Computed values

According to r2SCAN on HSE06 geometries, the lithium–carbon complex (Li_i–C_O) in monoclinic HfO2 (P21/c) (charge 0, spin 1/2, on the O site with 4 Hf at a mean 2.20 Å, about C1 symmetry, nucleus: O with 4 Hf at 2.15 to 2.22 Å, 2.71 Å from the atom with the most spin) (remark: in a test radical the isotropic part was over 25% off the all-electron value) has a ¹⁷O A_iso of -7.79 MHz and an A_dip(¹⁷O) (A∥ = A_iso + 2A_dip) of -3.97 MHz. According to PBEsol on HSE06 geometries, an iridium atom occupying a zirconium lattice site (Ir_Zr) in monoclinic ZrO2 (P21/c) (charge 0, spin 1/2, about C1 symmetry, nucleus: O with 1 Ir at 2.12 Å and 3 Zr at 2.18 to 2.41 Å, 2.12 Å from the atom with the most spin) has a ¹⁷O A_iso of -4.17 MHz, an A_dip(¹⁷O) (A∥ = A_iso + 2A_dip) of -4.54 MHz, a ¹⁷O CQ of -4.09 MHz and a Voronoi atomic spin population ρ of 0.028 electrons.